DFT results

r²SCAN predicts that neutral antisite iridium on the tin sublattice (IrSn) in Ti-Mn-Ir-Sn compound TiMnIrSn in F-43m (32-site supercell) has a mean outward shift of the defect site's first shell of neighbours of -0.019 Å and a largest shift of a host atom of 0.155 Å.

MACE-MPA-0+D3(BJ) (machine-learned potential) predicts that a neutral missing sulfur atom (VS) (site 4 of 6) in ordered W0.75Mo0.25S1.5Te0.5 in P3m1 (supercell size: 36 atoms, reference: pure elements) has a defect formation energy of 3.54 eV.

r2SCAN+rVV10 predicts that a neutral fluorine interstitial (F_i) in VB2F8 in C2/m (33-site supercell) has a net spin moment of the cell of 8 μB and a largest spin moment on one atom of 2.449 μB.

rVV10 gives a sheet of PtTeSe4 in P-1 (3 layers) a theoretical smallest direct gap of 0.394 eV.

LDA gives CaRhGa3 in I4mm a density of states within about 0.2 eV of the Fermi level of 0.512 states/eV per atom.

HSE06+D3(BJ) predicts that hafnium zirconium tantalum selenide (HfZrTaSe6) in R3 has a density of states within about 0.4 eV of the Fermi level of 0.319 states/eV per atom.

r²SCAN predicts that Ba4Sn3GeO12 in P1 has an energy of formation of -2.36 eV/atom.

PET-OMat-S (machine-learned potential) predicts that ordered In3Te2Se0.5S1.5 in P1 has an elastic Debye temperature of 189.3 K.

GGA-PBEsol predicts that indium incorporated on the magnesium sublattice (InMg) in Mg-Pt-Cu compound MgPtCu4 in F-43m (substitution level 1/4) (remark: doubtful) has a substitution energy of 0.69 eV.

GGA-PBEsol gives TiTaMoAl in P4mm an elastic constant C13 of 121.2 GPa, an elastic constant C33 of 236.0 GPa, an elastic constant C44 of 85.49 GPa, a Poisson's ratio (Hill average) of 0.298, a longitudinal speed of sound in a polycrystal of 5.492 km/s and a transverse speed of sound in a polycrystal of 2.947 km/s.

r²SCAN gives the (0 1 0) surface of titanium cobalt phosphide (TiCoP) in Pnma (d_slab = 5.3 Å) a mean distance to the nearest neighbour of 2.280 Å, a distance between the film's outermost nuclei of 3.707 Å and a shortest distance between two atoms of 2.105 Å.

GGA-PBEsol gives Se substituting for O (site 2 of 3) in SrTa4O11 in P6322 (1 in 22) a substitution energy of 5.05 eV.

HISS predicts that the (11-20) surface of Zr-Cu-Ga compound ZrCuGa in P-6m2 (d_slab = 8.3 Å) (remark: doubtful: it includes the strain energy of another functional's geometry) has a surface energy of 2.11 J/m2.

HSE gives Hg substituting for Cu in BaCu2O2 in I41/amd (1 in 12) a substitution energy of 1.80 eV.

HSE06+D3(BJ) gives vanadium incorporated on the zirconium sublattice in zirconium titanium selenide (Zr2TiSe6) in P-3m1 (substitution level 1/8) a net spin moment of the cell of 1 μB and a largest spin moment on one atom of 1.664 μB.

GGA-PBEsol predicts that a neutral missing oxygen atom (VO) in strontium iron nickel oxide (Sr2FeNiO6) in Fm-3m (40-site supercell) (remark: doubtful) has a density of states within about 0.4 eV of the Fermi level of 0.482 states/eV per atom, a spin polarisation near the Fermi level of -19.05 % and a net spin moment of the cell of 15.75 μB.

GGA-PBEsol predicts that MoCr in Pm-3m has an energy of formation of 0.06 eV/atom.

r2SCAN+rVV10 predicts that the (100) surface of D022 NbAl3 in I4/mmm (9.6 Å film) has a density of states within about 0.2 eV of the Fermi level of 0.412 states/eV per atom.

PET-OMat-S (machine-learned potential) predicts that antimony incorporated on the silicon sublattice (SbSi) (next to 6 Si) in ordered Ge0.125Si0.875 in R-3m (substitution level 1/28) has a substitution energy of 0.44 eV.

r²SCAN gives Ge substituting for Ga in Cu2InGaSe4 in I-42m (1 in 4) a lattice constant a of 5.740 Å, a lattice constant c of 11.36 Å, a mean distance from the doped site to its 4 nearest neighbours of 2.542 Å and a change in volume per atom of 1.057 %.

r2SCAN+D3(BJ) predicts that tantalum tungsten oxide (TaWO4) in Cm has a lattice constant a of 9.989 Å, a lattice constant b of 2.884 Å and a lattice constant c of 5.011 Å.

r2SCAN+SOC predicts that the (1 0 0) surface of Hf-Nb-Sn compound HfNbSn in I4/mmm (d_slab = 6.0 Å) has a work function of 4.33 eV.

r2SCAN-L gives a neutral In vacancy (site 1 of 4) in In4Al2N5As in Cm (36-atom cell, from the pure elements) (remark: doubtful: it includes the strain energy of another functional's geometry) a defect formation energy of 3.13 eV.

GGA-PBEsol gives the (1 0 0) surface of Ca-Ir-Pd-Zn compound Ca2IrPdZn in Imm2 (d_slab = 4.2 Å) a work function of 3.32 eV.